Calculated properties

Calculations on ordered Sn0.125Si0.875 [#215] (-0.5% isotropic strain within the (001) plane) with DFT (LDA) yield an elastic strain energy of 0.502 meV/atom and a ⟨σ_∥⟩ (tension positive) of -0.759 GPa.
With GFN1-xTB (tight binding), we obtain for GeSi2N4 [#9] (under biaxial strain of +2% in the (001) plane, other dimensions fixed) an elastic strain energy of 11.40 meV/atom and a ⟨σ_∥⟩ (tension positive) of 8.039 GPa.
With DFT-PBE, we obtain for a 2D form of lead diiodide (+1% in-plane biaxial strain) an elastic strain energy of 0.622 meV/atom and a mean normal membrane stress (tension positive) of 0.173 N/m.
With PET-MAD-S 1.6 (machine-learned potential), we obtain for InAlAsP [#25] (-3% isotropic strain within the (001) plane) an elastic strain energy of 14.00 meV/atom and a ⟨σ_∥⟩ (tension positive) of -3.163 GPa.
With DFT-PBEsol, we obtain for Hg2STe [P3m1] (+2% biaxial strain in the (0001) plane, other dimensions held) an elastic strain energy of 6.812 meV/atom and a ⟨σ_∥⟩ (tension positive) of 1.953 GPa.
With DFT-PBEsol, we obtain for SnGeO4 [P2/c] (-3.6% biaxial strain in the (100) plane) an elastic strain energy of 28.35 meV/atom and a ⟨σ_∥⟩ (tension positive) of -12.47 GPa.
Calculations on Ga4Al4P3As5 [#6] (uniaxial strain ε = -1.6% along [010]) with PET-OMat-S (machine-learned potential) yield an elastic strain energy of 2.143 meV/atom and a stress along the uniaxial loading direction (positive for tension) of -1.902 GPa.
Calculations on RbMnTe2 [#119] (+1.5% isotropic strain within the (001) plane) with DFT (LDA) (remark: doubtful) yield an elastic strain energy of 0.658 meV/atom.
Calculations on 2H-tungsten diselenide (-0.75% isotropic strain within the (0001) plane) with PBE+D3(BJ) yield an elastic strain energy of 1.717 meV/atom and a ⟨σ_∥⟩ (tension positive) of -1.802 GPa.
Calculations on Ti4HfCN4 [R3m] (-1.5% biaxial strain in the (0001) plane) with PET-OMat-S (machine-learned potential) yield an elastic strain energy of 7.037 meV/atom and a ⟨σ_∥⟩ (tension positive) of -7.473 GPa.
With DFT-PBEsol, we obtain for ordered Sn0.25Si0.75O2 [#12] (uniaxial strain ε = -3% along [010]) an elastic strain energy of 13.49 meV/atom and a stress along the uniaxial loading direction (positive for tension) of -16.31 GPa.
Calculations on SiGe [P3m1] (-2% uniaxial strain along [0001]) with GFN1-xTB (tight binding) yield an elastic strain energy of 3.654 meV/atom and a stress along the uniaxial loading direction (positive for tension) of -2.540 GPa.